When lead-doped 4H-SiC (P6_3mc) containing 1.3×10²¹ cm⁻³ of substitutional Pb_C (2.78% of that sublattice) (periodically repeated neutral dopants, h site coordinated by 4 Si, r2SCAN lattice constants of the pristine host, site symmetry 3m, no SOC) is calculated with LAK on r2SCAN geometries (remark: not checked against measurements; another form is close in energy, and other methods may prefer it), the calculated mean energy of the second-lowest impurity band in the gap (above the valence band edge) is 1.15 eV, the calculated bottom of the second-lowest impurity band in the gap (above the valence band edge) is 0.93 eV, the calculated top of the second-lowest impurity band in the gap (above the valence band edge) is 1.85 eV, the filling of the second-lowest impurity band in the gap is 100 %, the share on Pb of the second-lowest impurity band in the gap is 32 % and the share on Pb's neighbors of the second-lowest impurity band in the gap is 22 %.